Formula & Space group & System & Method & Remark & Result & experiment \\
\hline
Ti₃Ru & Immm, No. 71 & - & PET-OMAD-S (machine-learned potential) & - & mean atomic volume 15.2 Å^3/atom & - \\
(001)-oriented AlP surface & P4₂/mnm, No. 136 & 7.8-Å-thick slab & HSE06 & - & E_vac − E_CBM 3.48 eV & - \\
GdSnO & P4/nmm, No. 129 & - & HISS & - & spin polarization near E_F 6.70 %; maximum local spin moment 6.933 Bohr magnetons & - \\
(11-20)-oriented V₄InAlC₂ surface & P-6m2, No. 187 & 7.3-Å-thick slab & r2SCAN & - & calculated E_gap 0.00 eV & - \\
TaW₃S₅Se₃ & Pm, No. 6 & neutral vacancy on the S sublattice (VS) (site 5 of 5), 24-atom cell, chemical potentials of the pure elements & rVV10 & - & energy of formation 2.95 eV & - \\
(010)-oriented ScZr₄In surface & Cmmm, No. 65 & 14.1-Å-thick slab & HISS & - & workfunction 3.94 eV & - \\
Li₃Tl & Fm-3m, No. 225 & Tl-site Cd (CdTl), 1 of 8 replaced & HSE06 & - & N(E) within ~0.4 eV of E_F 0.333 states/eV per atom & - \\
ScPd₆PbGe & P-6, No. 174 & - & PET-OMAD-S (machine-learned potential) & - & speed of sound (shear waves, polycrystal) 1.875 km s⁻¹; θ_D from elastic constants 249.2 K & - \\
MgScNi₄ & F-43m, No. 216 & neutral vacancy on the Ni sublattice (VNi), 24-atom cell, chemical potentials of the pure elements & vdW-DF & doubtful: it includes the strain energy of another functional's geometry & energy of formation 1.57 eV & - \\
ZrMnP & Pnma & (010) surface, 7.2 Å film & r2SCAN & doubtful & surface energy σ 1.98 J/m² & - \\
(10-10)-oriented Ti₆ZnTe₂ surface & P-62m, No. 189 & 12.2-Å-thick slab & r2SCAN & - & workfunction 3.63 eV & - \\
Ti2PdNi2 & P4/mbm & - & AM05 & - & N(E) within ~0.2 eV of E_F 0.593 states/eV per atom & - \\
Ag₂SnSTe₂ & Cmc2₁, No. 36 & - & HSE06 & - & lattice parameter a 13.53 Å; b lattice parameter 7.602 Å; cell length c 7.098 Å; theoretical density 5.658 g/cm³; average nearest-neighbour interatomic distance 2.603 Å; closest atom–atom distance 2.504 Å & - \\
Zr₂TiIr₂In₃ & Amm2, No. 38 & - & PBEsol & - & mean atomic volume 18.9 Å^3/atom & - \\
(11-20)-oriented Si₄CGe₃ surface & P3m1, No. 156 & 3.7-Å-thick slab & r2SCAN+rVV10 & - & E_vac − E_CBM 4.42 eV & - \\
Fr₃KCl₄ & Cmmm, No. 65 & - & MS0 & doubtful & hole effective mass (harmonic mean over directions) 1.463 m0 & - \\
(001)-oriented FrVTe₂ surface & C2/c, No. 15 & 5.6-Å-thick slab & r2SCAN & - & ionization energy 4.63 eV & - \\
Mg₅Zn₄ & I4/mmm, No. 139 & Zn-site Cd (CdZn), 1 of 12 replaced & r2SCAN & - & N(E) within ~0.4 eV of E_F 0.322 states/eV per atom & - \\
Ca6O5F & C2/m & Se substituting for O (site 3 of 3), 1 in 15 & r2SCAN & - & N(E) within ~0.4 eV of E_F 0.206 states/eV per atom & - \\
(100)-oriented α-TiPd surface & - & 9.1-Å-thick slab & r2SCAN & - & calculated E_gap 0.00 eV & - \\
Hf₂RhAl₃ & R-3m, No. 166 & Rh-site Ni (NiRh), 1 of 4 replaced & HSE06 & - & N(E) within ~0.4 eV of E_F 0.520 states/eV per atom & - \\
OsO₂Cl₂ & Fmmm, No. 69 & - & MS-PBEl & - & calculated E_gap 0.00 eV & - \\
Ti₄C₃Sb & P6₃/mmc, No. 194 & C-site P (PC) (site 1 of 2), dopant: P, 16.7% & r2SCAN & - & lattice parameter a 3.184 Å; cell length c 23.90 Å; doped-site bond distance d_avg, averaged over the 6 nearest neighbours 2.494 Å; relative change in volume per atom 5.216 % & - \\
RuRh2Pt & I-4m2 & (100) surface, 5.7 Å film & HSE03 & - & N(E) within ~0.2 eV of E_F 1.175 states/eV per atom & - \\
ZrS & P4/nmm & Mg substituting for Zr, 25% Mg & r2SCAN & - & lattice parameter a 3.567 Å; cell length c 5.737 Å; doped-site bond distance d_avg, averaged over the 6 nearest neighbours 2.675 Å; relative change in volume per atom 1.414 % & - \\
Cd₅Hg₃Se₆Te₂ & P1, No. 1 & - & TM & - & calculated electronic gap between occupied and empty levels 0.074 eV & - \\
(10-10)-oriented Ba₆Pt₂Au surface & P-31m, No. 162 & 6.8-Å-thick slab & r2SCAN+rVV10+SOC & doubtful: it includes the strain energy of another functional's geometry & surface energy σ 0.62 J/m² & - \\
Ni5S5O3 & Cm & - & r2SCAN & - & calculated E_gap 0.00 eV & - \\
W₄STe₇ & Cm, No. 8 & Te-site Bi (BiTe) (site 2 of 7), 1 of 14 replaced & rVV10 & - & substitutional energy 1.37 eV & - \\
orthorhombic perovskite CaTiO₃ & - & Ca-site Cu (CuCa), 1 of 8 replaced & r2SCANh & doubtful & calculated width of the largest electronic gap close to E_F 2.483 eV & undoped CaTiO3 (Pnma): band gap 3.62 eV \\
Hf2ZrCo3 & P4/mmm & - & PET-OMat-S (machine-learned potential) & - & elastic tensor component C44 49.27 GPa; polycrystalline Poisson's ratio ν (Hill average) 0.325; longitudinal wave velocity of the polycrystalline aggregate 4.374 km s⁻¹; speed of sound (shear waves, polycrystal) 2.225 km s⁻¹; θ_D from elastic constants 295.2 K & - \\
cubic GaP & - & Ga-site Pd (PdGa), 1 of 27 replaced & PBEsol & doubtful & substitutional energy 1.39 eV & - \\